Calculated properties

According to r²SCAN+rVV10, C4H5N3 in Cmc21 has a nearest-neighbour H–N distance of 1.02 Å, a nearest-neighbour C–H distance of 1.09 Å and a nearest-neighbour C–N distance of 1.16 Å.